First-principles data

Ag4 Lu1 (C2/m, #12), V_Lu× center, 30-atom supercell by BEEF-vdW → D(E) averaged from about 0.4 eV below to about 0.4 eV above EF 0.352 states/eV per atom
Ni5Al2Ge (C2/m) by optB86b-vdW → D(E) averaged from about 0.4 eV below to about 0.4 eV above EF 0.574 states/eV per atom
Au5 In3 (Cmcm, #63), V_In× center (9-fold site), 32-atom supercell by vdW-DF-cx → D(E) averaged from about 0.4 eV below to about 0.4 eV above EF 0.337 states/eV per atom
ordered Ta0.25Nb0.75As0.5P0.5 (C2, #5), Pb_As center (site 2 of 2), site fraction 1/8 by r2SCAN+rVV10 → D(E) averaged from about 0.4 eV below to about 0.4 eV above EF 0.336 states/eV per atom
As2 C2 Ta1 Ti3 (P3m1, #156), N_C center (next to 6 Ti), site fraction 1/8 by OFR2 → D(E) averaged from about 0.4 eV below to about 0.4 eV above EF 0.433 states/eV per atom
ordered In0.5Al1.5NP (P3m1, #156) by HISS+SOC → D(E) averaged from about 0.4 eV below to about 0.4 eV above EF 0.047 states/eV per atom
Ge1 N2 Sc3 (P63/mmc, #194), V_Sc× center (6-fold site), 36-atom supercell by DFT-LDA → D(E) averaged from about 0.4 eV below to about 0.4 eV above EF 0.191 states/eV per atom
Rh2 Sn1 Y1 (I4/mmm, #139) by DFT (PBEsol) → D(E) averaged from about 0.4 eV below to about 0.4 eV above EF 0.449 states/eV per atom
WC-type niobium(III) nitride, Zn_Nb center, 12.5% Zn substitution by HSE06 hybrid DFT → D(E) averaged from about 0.4 eV below to about 0.4 eV above EF 0.290 states/eV per atom
Co1 Y2 Zn1 (Fm-3m, #225), Ni_Co center, site fraction 1/8 by HSE06 hybrid DFT → D(E) averaged from about 0.4 eV below to about 0.4 eV above EF 0.537 states/eV per atom
VNi6In (P4/mmm), neutral N interstitial, 32-atom cell by DFT-LDA → D(E) averaged from about 0.4 eV below to about 0.4 eV above EF 0.737 states/eV per atom
HgSbP (P3m1), Si substituting for P, 1 in 24 by DFT (PBEsol) → D(E) averaged from about 0.4 eV below to about 0.4 eV above EF 0.338 states/eV per atom
Ru5CoAl6 (P4/mmm), neutral N interstitial, 24-atom cell by DFT (PBEsol) → D(E) averaged from about 0.4 eV below to about 0.4 eV above EF 0.592 states/eV per atom
In3AlPSb3 (R3m), Bi substituting for Sb (next to 1 Al and 3 In), 8.33% Bi by WC → D(E) averaged from about 0.4 eV below to about 0.4 eV above EF 0.071 states/eV per atom
Al6 Ir1 Si2 (P31m, #157) by LAK → D(E) averaged from about 0.4 eV below to about 0.4 eV above EF 0.205 states/eV per atom
In1 Mg1 Sc2 (Cmcm, #63), Zn_In center, site fraction 1/12 by DFT (PBEsol) → D(E) averaged from about 0.4 eV below to about 0.4 eV above EF 0.806 states/eV per atom
Hf2TiInC (P2/m), Na substituting for Hf, 1 in 12 by r2SCAN+SOC → D(E) averaged from about 0.4 eV below to about 0.4 eV above EF 0.585 states/eV per atom
Ca3Cu2Zn2Sb4 (P-3m1), Li substituting for Zn, 1 in 6 by rev-vdW-DF2 → D(E) averaged from about 0.4 eV below to about 0.4 eV above EF 0.145 states/eV per atom
Ir1 S6 Sr4 (R-3c, #167) by LAK (remark: doubtful: the average over energy may be far from the value at the Fermi level itself, and can even change the other way) → D(E) averaged from about 0.4 eV below to about 0.4 eV above EF 0.577 states/eV per atom
Si1 Ta1 V1 (P4/nmm, #129) by LAK → D(E) averaged from about 0.4 eV below to about 0.4 eV above EF 0.500 states/eV per atom
NbAu (Cmme) by r2SCAN+SOC → D(E) averaged from about 0.4 eV below to about 0.4 eV above EF 0.611 states/eV per atom
N4 Y3 Zr2 (P-3m1, #164), V_Zr× center, 36-atom supercell by DFT-LDA → D(E) averaged from about 0.4 eV below to about 0.4 eV above EF 0.447 states/eV per atom
CoSe (cobalt monoselenide) (P-3m1, #164) by DFT-LDA → D(E) averaged from about 0.4 eV below to about 0.4 eV above EF 0.958 states/eV per atom
HfCoAl5 (P4/mmm), neutral Al-on-Hf antisite, 28-atom cell by DFT (PBEsol) → D(E) averaged from about 0.4 eV below to about 0.4 eV above EF 0.372 states/eV per atom